DFT results

* bare Mo(110), surface Mo atom (bonded to 10 Mo, and to C of the adsorbate; level with the adsorbate-free surface's top heavy atom; one of 5 alike) beside reacted GaMe3 (split into CH3Ga (on Mo) and 2 × CH3 (on Mo)), coverage 0.89 per nm²: r2SCAN on r2SCAN+rVV10 geometries (remark: other products may be lower) Bader charge on Mo in the ground state 0.14 e, net Bader charge of the core-ionized molybdenum atom, core-hole charge included -0.30 e, peak-to-peak variation of the initial-state molybdenum 3d5/2 shift among like atoms 0.08 eV